{"compound": "VW2N3", "space_group": "P-62c", "method": "HSE06", "remark": "doubtful: it includes the strain energy of another functional's geometry", "formation energy referenced to the P-6m2 phases of WN and VN [meV atom⁻¹]": -72.69}
{"compound": "V5WN6", "space_group": "P-62m", "method": "HSE06", "remark": "doubtful: it includes the strain energy of another functional's geometry", "formation energy referenced to the P-6m2 phases of WN and VN [meV atom⁻¹]": -71.55}